{"compound": "monoclinic HfO2", "space_group": "P21/c", "system": "As on O's site, threefold O site, charge +5, As relaxed off the site, like an interstitial beside a vacancy", "method": "HSE06", "distance from As to O (the 4th nearest O among the neighbors of As and of its starting site) [Å]": 2.06, "stretching force constant between As and O (the 4th nearest O among the neighbors of As and of its starting site) [eV/Å²]": 0.3, "distance from As to Hf (the nearest Hf among the neighbors of As and of its starting site) [Å]": 2.65, "stretching force constant between As and Hf (the nearest Hf among the neighbors of As and of its starting site) [eV/Å²]": 10.5, "distance from As to Hf (the 2nd nearest Hf among the neighbors of As and of its starting site) [Å]": 3.12, "stretching force constant between As and Hf (the 2nd nearest Hf among the neighbors of As and of its starting site) [eV/Å²]": 4.6}